At the PET-OMAD-S (machine-learned potential) level, Al₃GaN₃P (#156) shows a frequency of the lowest Γ-point optical mode (negative values denote imaginary frequencies) of 109.9 cm-1.
According to SevenNet-0 (machine-learned potential), NaInF4 (R-3m) has a frequency of the lowest Γ-point optical mode (negative values denote imaginary frequencies) of 105.9 cm-1.
At the PET-OMat-S (machine-learned potential) level, In₂Ni (#140) shows a frequency of the lowest Γ-point optical mode (negative values denote imaginary frequencies) of 64.12 cm-1.
According to PBE, Ru2GeSi (P21) has a frequency of the lowest Γ-point optical mode (negative values denote imaginary frequencies) of 130.3 cm-1.
According to PET-MAD-S 1.6 (machine-learned potential), HfTa2C3 (P-3m1) has a frequency of the lowest Γ-point optical mode (negative values denote imaginary frequencies) of 97.77 cm-1.
According to PET-OMat-S (machine-learned potential), ZrBaPI (#160) has a frequency of the lowest Γ-point optical mode (negative values denote imaginary frequencies) of 64.00 cm-1.
At the PBE+D3(BJ) level, Ga₂In₂Se₃Te (#6) shows a frequency of the lowest Γ-point optical mode (negative values denote imaginary frequencies) of 42.05 cm-1.
According to MACE-MPA-0 (machine-learned potential), TaNbP2 (Pmm2) has a frequency of the lowest Γ-point optical mode (negative values denote imaginary frequencies) of 79.98 cm-1.
According to LDA, PtCo₂Fe (#12) has a frequency of the lowest Γ-point optical mode (negative values denote imaginary frequencies) of 115.9 cm-1.
According to SevenNet-0 (machine-learned potential), Ru₅Nb₄Ta (#12) has a frequency of the lowest Γ-point optical mode (negative values denote imaginary frequencies) of 31.65 cm-1.
According to MACE-MPA-0+D3(BJ) (machine-learned potential), ZnCdMg₂O₄ (#160) has a frequency of the lowest Γ-point optical mode (negative values denote imaginary frequencies) of 95.78 cm-1.
According to MACE-MPA-0 (machine-learned potential), Zn₅MgO₆ (#5) has a frequency of the lowest Γ-point optical mode (negative values denote imaginary frequencies) of 110.6 cm-1.